Calculated properties

Crystal & Case & Theory & Shortest Ga-F distance [Å] & Shortest Ga-C distance [Å] \\
\hline
gaseous GaF3(C2H4)⁺ & doublet, in loosely held pieces, cation of: (ethylene)trifluorogallium & ωB97X-D3(BJ) & 1.699 & 3.471 \\